Simulation summary

Ta2Te3 (C2/m), +1% biaxial strain in the (001) plane by r²SCAN+D3(BJ) -> N(E) within ~0.2 eV of EF 0.314 states/eV per atom, energy relative to the unstrained structure 1.700 meV/atom, average in-plane stress (tensile positive) 1.074 GPa
A15 Ti3Ir (Pm-3n), +1% uniaxial strain along [001] by DFT-r2SCAN -> N(E) within ~0.2 eV of EF 1.242 states/eV per atom, energy relative to the unstrained structure 0.054 meV/atom, uniaxial stress σ (positive in tension) 0.299 GPa
Hf6VSb2 (#189), 6 GPa by DFT-HSE06 -> N(E) within ~0.2 eV of EF 0.511 states/eV per atom
Nb2Ni (#129) by SevenNet-l3i5 (machine-learned potential) (remark: without LO-TO splitting) -> highest Γ-point phonon frequency 244 cm^-1
Ag2Sb2SeS5 (Cm), at 1.5 GPa by rMS-RPBEl -> N(E) within ~0.2 eV of EF 0.485 states/eV per atom
TiO2(B) (#12), -0.5% uniaxial deformation along [100] by DFT-PBEsol -> calculated lowest direct band-gap energy E_dir 2.967 eV; vs measured: unstrained TiO2 (anatase, I41/amd): smallest direct gap = 3.5 eV
SrVSb2 (#166), same cell size and shape as SrZrSb2 by revTPSS -> magnetization M 0.4 μB/atom
Fe6Al5Ga3 (Pm) by DFT-r2SCAN (remark: doubtful) -> N(E) within ~0.4 eV of EF 0.470 states/eV per atom, near-EF spin polarization -27.71 %, maximum local spin moment 2.670 μB
LaPdZn (#62), +1% uniaxial deformation along [001] by DFT-HSE06 -> volume 22 Å³ per atom
WRh3 (#221) by DFT-PBEsol -> lowest zone-center optical phonon frequency (negative if imaginary) 101.3 cm^-1
hexachlorobenzene (C6Cl6) by LMBJ (remark: doubtful) -> orientationally averaged effective hole mass (harmonic average) 2.748 m_e
VW2Si6 (Immm), at 12 GPa by LAK -> N(E) within ~0.2 eV of EF 0.263 states/eV per atom
Sc4Rh8Zn2CdGa (#139) by PET-OMat-S (machine-learned potential) -> formation energy from the elements -0.8 eV atom⁻¹
Na6CdSn2 (#12), 2 GPa by DFT-r2SCAN -> unit-cell parameter a 9.916 Å, unit-cell edge length b 5.342 Å, cell length c 8.958 Å, mass per unit volume 3.429 g/cc, nearest-neighbor distance averaged over all atoms 2.972 Å, d_min(Na–first shell) 3.073 Å
ZrPd6Ga (#38), ε_biax = +1% in the (001) plane by HISS -> calculated bandgap energy 0.0 eV
Sc6ZnAl5 (Cmmm) by DFT-r2SCAN -> formation energy from the elements -0.5 eV atom⁻¹
ScSb3Se4Te2, sheet, +3% uniaxial strain in its plane, at right angles to a shortest lattice vector by DFT-HSE06 (remark: doubtful) -> ionisation energy 6.0 eV
Pt2Cu3Al2 (#160) by DFT-PBEsol -> volume 13 Å³ per atom
montroydite (HgO), -1.6% uniaxial deformation along [010] by HSE06+BSE -> median photon energy hν for optical transitions 5.462 eV
CdZn5S4Te2 (#146) by DFT-PBEsol -> me* 0.14 m_e
PdHgF6 (#148) by DFT-r2SCAN -> calculated lowest direct band-gap energy E_dir 2.010 eV
Sn13C (#119) by BEEF-vdW -> N(E) within ~0.4 eV of EF 0.209 states/eV per atom
ZnPtSn (#216) by DFT-PBEsol -> lowest zone-center optical phonon frequency (negative if imaginary) 139.8 cm^-1
β-Al2TiO5 (#63), ε_biax = +1.2% in the (001) plane by DFT-HSE06 -> calculated lowest direct band-gap energy E_dir 4.901 eV